Q: What does r2SCAN on rescaled RPBE geometries give for an interstitial He atom (He$_\text{i}$) in cubic Co (Fm$\bar{3}$m) (ferromagnetic, most stable site, He coordinated by 4 Co, He referenced to He gas) (remark: not checked against measurements; this functional tends to overestimate metals' moments)?
A: The solution energy (without zero-point energy) is 5.02 eV and the solution energy (with zero-point energy from RPBE) is 5.11 eV.

Task: estimate the HSE06-D3(BJ)//r2SCAN+rVV10 result for the etch step (*Si)(*SiF)2SiF + HCl(g) → (*Si)(*SiF)SiClF + *SiHF (HCl breaking the Si-Si chain bond) on Si(110), with one F on each top Si atom (1.25 nm² cell) (remark: not checked against measurements).
Answer: adsorption energy before reaction (negative if bound) -0.18 eV and reaction energy (from the separated reactants to the product) 0.19 eV

Task: estimate the r2SCAN with half a core hole result for an O atom (neighbours Ga at 1.87 Å (which has 4 O), Ga at 1.92 Å (5 O), In at 2.10 Å (6 O); 2.48 Å from the defect) at an O vacancy (charge +2; the missing O was bonded to 1 In and 2 Ga; nearest metals Ga at 2.1 Å, In at 2.2 Å, Ga at 2.6 Å, Ga at 2.8 Å and In at 3.6 Å) in amorphous indium-gallium oxide (2:1 In:Ga) (broadened by 1 eV, energy scale aligned to the experimental peak of ZnO) (remark: such values missed their lab check; a learned potential made the glass; includes a lasting rearrangement of the glass).
Answer: onset of the O K-edge absorption (where the cross-section reaches 0.25 Mb) 532.18 eV, centroid of the O K-edge absorption (over 528 to 548 eV) 539.06 eV, peak energy of the O K-edge absorption (1st of 4 peaks) 534.6 eV, peak energy of the O K-edge absorption (2nd of 4 peaks) 538.7 eV, peak energy of the O K-edge absorption (3rd of 4 peaks) 542.0 eV and peak energy of the O K-edge absorption (4th of 4 peaks) 547.1 eV

Task: estimate the LDA result for layered hexagonal (held flat) Al0.75Sc0.25N with Zn on 4.17% of the cation sites and Si on 4.17% of the cation sites (stress-free, one quasi-random Al32Sc12Si2Zn2N48 cell) (remark: not checked against measurements).
Answer: energy relative to the wurtzite phase 83.7 meV per formula unit

Task: estimate the optB86b-vdW result for a bilayer of GaSe-type GaInS2 (S-Ga-In-S from the bottom) on SnSe2 in AbC BccB stacking (stacking listed bottom to top, anions in uppercase, layers strained to a common in-plane lattice constant) (remark: not checked against measurements).
Answer: electrostatic potential step (vacuum above minus below) -257.6 mV, interlayer shear mode of rigid layers 14.4 cm-1 and interlayer breathing mode of rigid layers 27.6 cm-1

Q: What does LDA give for a (101) superlattice of rutile TiO2 and HfO2 (3 and 1 cation planes in turn, stress-free, space group P21/c, the ideal rutile cell's axes) (remark: not checked against measurements; the rutile cell can't hold a distortion that may lower it; functionals disagree on whether it's polar; undoped rutile TiO2 comes out much too soft)?
A: The ionic polarization from formal charges is 0.0 μC/cm².

Task: estimate the rev-vdW-DF2 result for atomic phosphorus on Ir(100) (most favorable site, 1.7 P atoms nm⁻²) (remark: this method missed its lab check on pure metals; the real surface reconstructs, unlike this one; not fully relaxed).
Answer: adsorption energy (P taken from gaseous PH3 minus 3/2 H2, negative if exothermic) -3.12 eV

Q: What does r2SCAN on r2SCAN+rVV10 geometries give for a surface O atom (bonded to 2 Zr, and to Al of the adsorbate; level with the adsorbate-free surface's top heavy atom) beside intact adsorbed AlCl3 on bare monoclinic ZrO2(-111) (coverage 0.75 per nm²) (remark: at best metastable, as a reacted form is lower)?
A: The Bader charge of O (ground state) is -1.46 e and the Bader charge of O (with the core hole, counting its charge) is -0.87 e.

Q: What does B3LYP-D4/C-PCM with no outer waters give for aqueous [Ag(C2H4NO2)(OH)]⁻ (linear, singlet, ligand bound by 1 amine N; ligand, in any protonation state: glycinate)?
A: The highest harmonic wavenumber is 3800 cm-1.

Q: What does RPBE//rev-vdW-DF2 give for the reaction AlH(N(CH3)2)* → Al(N(CH3)2)* + H* on Al/Cu-terminated η2-CuAl(001) (axes b < c < a)?
A: The activation barrier from the adsorbed reactant is 0.80 eV.

Task: estimate the r2SCAN ΔSCF result for a complex of substitutional Ca on the Hf site and substitutional Nb on the Hf site (CaHf–NbHf) in monoclinic HfO$_{2}$ (charge -1, atom: O with 1 Nb at 1.87 Å, 1 Hf at 2.10 Å and 1 Ca at 2.38 Å, 1.9 Å from the defect) (remark: such values missed their lab check).
Answer: core-level O 1s binding-energy shift (relative to the same site in the perfect crystal) -0.06 eV, core-level O 1s binding-energy shift (relative to the mean over O's sites in the perfect crystal) -0.30 eV, initial-state part of the O 1s shift (relative to the same site in the perfect crystal) 0.27 eV and final-state (screening) part of the O 1s shift (relative to the same site in the perfect crystal) -0.33 eV

Task: estimate the LC-ωPBE-D3(BJ)/SMD//B3LYP-D4 result for the aqueous cleavage of the Si-N bond of SiF3-NHCH3 (a cluster model of SiCN) by water (helped by H3PO4) (3 further explicit waters, etchant at 1 mol/L, associative path) (remark: this method missed its lab check; no saddle was found, so a constrained structure stands in for it; in ωB97M-V/SMD it lies below a neighboring minimum, so is no barrier from that side).
Answer: Gibbs energy of the first transition state relative to the separated reactants (Si-O forms, 25 °C) 28.8 kJ/mol

Task: estimate the ωB97X-D3(BJ) result for the transition state of the gas-phase reaction CoCp2 + SiF(OSiH3)3 → CoCpF + Si(OSiH3)3(cyclo[CHCHCHCHCH]) (quartet path; second reactant: a molecular model of a fluoride; surface modeled: silica).
Answer: Co-C distance (breaking bond) 2.29 Å, Co-C Mayer bond order (breaking bond) 0.83, Si-F distance (breaking bond) 1.83 Å, Si-F Mayer bond order (breaking bond) 0.55, Co-F distance (forming bond) 1.99 Å and Co-F Mayer bond order (forming bond) 0.30

Q: What does LAK on r2SCAN geometries give for an In atom (bonded to 6 O; to 5 O without the defect; 2.67 Å from the defect) at interstitial H (charge +1; as a hydroxyl; nearest metals Zn at 2.4 Å, In at 2.7 Å, In at 2.7 Å, In at 2.8 Å and Zn at 2.9 Å) in amorphous 2:1:2 indium-gallium-zinc oxide (remark: such values missed their lab check, which had only other elements; a learned potential made the glass)?
A: The quadrupole coupling C_Q of ¹¹⁵In is 195 MHz.

Task: estimate the ωB97M-V/SMD//B3LYP-D4 result for the second intermediate in the aqueous cleavage of the Si-N bond of SiF3-NHCH3 (a cluster model of SiCN) by HF with H3O⁺ (3 further explicit waters, etchant at 1 mol/L, its parts already together, associative path; at this point: adduct).
Answer: Si-N Wiberg bond order (bond to the leaving group) 0.45, intrinsic atomic orbital charge on the central Si 1.98 e, intrinsic atomic orbital charge on the leaving N -0.62 e and Si-O Wiberg bond order (new bond) 0.39

Q: What does r²SCAN give for substitutional P on the Ga site at the Ga-core 90° Shockley partial in cubic gallium arsenide (GaAs) (F$\bar{4}$3m) (Burgers vector 1/6⟨112⟩, line along ⟨110⟩, glide plane (111), core structure: glide set, with the double-period reconstruction, one defect per 16.0 Å of line) (remark: not checked against measurements)?
A: The transition level above the bulk valence band (+2/+1, in the bulk) is 0.45 eV and the transition level above the bulk valence band (+1/0, in the bulk) is 0.73 eV.

Q: What does LAK on r2SCAN geometries give for an O atom (bonded to 1 In and 2 Ga; to 2 In and 1 Ga without the defect; 2.40 Å from the defect) at interstitial H (charge -1; as H on metal; nearest metals Zn at 1.7 Å, Ga at 2.0 Å, In at 2.2 Å, In at 2.3 Å and Zn at 2.9 Å) in amorphous 2:3:1 indium-gallium-zinc oxide (remark: such values missed their lab check; a learned potential made the glass; usually not the lowest form at this charge)?
A: The quadrupole coupling C_Q of ¹⁷O is -3.73 MHz.

Task: estimate the transition-state theory on r2SCAN+rVV10 result for the reaction Al-O + H2O → Al-OH + H-O of one molecule with one Al-O bond in LaAlO$_{3}$ with an amorphous structure (one representative bond, r = 1.75 Å, attacked atom Al (neighbors O ×4), leaving atom O (neighbors Al ×2, La ×2, angles to the bond 85°/121°/126°)) (remark: not checked against measurements; a learned potential made the glass; other bonds change too; includes the molecule's move from another atom, where it may react more easily; no tunnelling or back reaction).
Answer: log10 of the prefactor in s⁻¹ (including the zero-point term, 25 °C) 13.3, log10 of the prefactor in s⁻¹ (including the zero-point term, 400 °C) 13.3 and log10 of the prefactor in s⁻¹ (including the zero-point term, 900 °C) 13.4

Q: What does GGA-PBEsol give for ZnO (wurtzite), Sc content 12.5% of cation sites, compensating cation vacancies 6.25% of cation sites (fully relaxed, single Zn$_{39}$Sc$_{6}$O$_{48}$ SQS) (remark: not checked against measurements)?
A: The electromechanical coupling kt² is 12.9 %.

Task: estimate the r2SCAN with semicore states result for a Ga atom (bonded to 4 O at 1.83 to 1.91 Å) (the lower in coupling of 2 such) in amorphous 1:1:2 indium-gallium-zinc oxide (sample 8, generated by quenching, no defect introduced) (remark: such values missed their lab check; a learned potential made the glass).
Answer: quadrupole coupling C_Q of ⁷¹Ga -11.3 MHz

Q: What does r2SCAN ΔSCF give for an In atom (with a share of the trapped electrons; neighbours O at 2.15, 2.22, 2.30, 2.41 and 2.50 Å; nearest metal Ga at 2.80 Å; 1.76 Å from the defect) at an O vacancy holding one H (charge -1; as H on metal; the missing O was bonded to 1 In, 1 Ga and 1 Zn; nearest metals Ga at 1.5 Å, In at 1.8 Å, Zn at 2.1 Å, In at 3.6 Å and In at 3.6 Å) in amorphous In-Ga-Zn oxide (In:Ga:Zn = 2:1:1) (remark: not checked against measurements; a learned potential made the glass; it may ionize in a larger cell; metals trap two of the electrons, and in HSE06 such forms are almost never as stable as charge +1; without the cell's charged background, about 0.2 eV higher per unit of positive charge)?
A: The core-level In 3d binding-energy shift (relative to its element's mean in the defect-free film) is -0.71 eV.

Q: What does r2SCAN ΔSCF on r2SCAN+rVV10 geometries give for a Zn atom (in HOZn; bonded to O, and to 2 O of the surface) of the adsorbed product of the step O-ZnMe* + H2O → O-Zn(OH)* + CH4 (earlier: ZnMe2 binds at O-H and loses Me as CH4) on hydroxylated wurtzite ZnO(0001), with 5.6 bridging OH per nm² (coverage 0.92 per nm²) (remark: not checked against measurements; the slab has an unscreened polarization field; the product may have lower forms)?
A: The core-level Zn 2p3/2 binding-energy shift (relative to Zn bonded to 2 C in gaseous ZnMe2) is -3.55 eV, the initial-state part of the Zn 2p3/2 shift (relative to Zn bonded to 2 C in gaseous ZnMe2) is -2.37 eV and the final-state (screening) part of the Zn 2p3/2 shift (relative to Zn bonded to 2 C in gaseous ZnMe2) is -1.18 eV.

Q: What does PBEsol ΔSCF on r2SCAN geometries give for an O atom (bonded to 3 Hf at 2.04 to 2.13 Å; 2.0 Å from the defect's centre; 3.5 Å into the amorphous HfO2 from the electrode's outer plane) at interstitial H (1.6 Å into the amorphous HfO2 from the electrode's outer plane) in a stack of TiN(001)/amorphous HfO$_{2}$/TiN(001) (remark: atoms' shifts narrowly missed their lab check; one small model of the interface; the stack has a lower, rebuilt form; includes a wider rearrangement of the stack; atoms move off their sites)?
A: The core-level O 1s binding-energy shift (relative to the same atom without the defect) is -0.07 eV, the initial-state part of the O 1s shift (relative to the same atom without the defect) is -0.29 eV and the final-state (screening) part of the O 1s shift (relative to the same atom without the defect) is 0.22 eV.

Q: What does r²SCAN give for Zr on Si's site paired with one Si vacancy in Zr2Si (I4/mcm) (remark: not checked against measurements; a lower path may exist; the path runs obliquely to this direction)?
A: The migration volume (in the basal plane) is 13.2 Å³, the Vineyard attempt frequency (in the basal plane) is 150 THz and the magnitude of the saddle's imaginary frequency (in the basal plane) is 4.5 THz.